| Crystal | Symmetry | System | Theory | Remark | Theoretical minimum direct band gap [eV] |
|---|---|---|---|---|---|
| GeBi3SbTe7 | P3m1, no. 156 | -2.25% (0001) biaxial strain, out-of-plane dimension fixed | HSE06@PBE | doubtful: the step to a band edge, which was taken from another method's bands, may not hold here | 0.565 |